At the r2SCAN level, the (100) facet of cadmium tin selenide (Cd3SnSe4) (I-42m, tetragonal) (6.2 Å thick) shows a computed minimum direct band gap of 1.002 eV.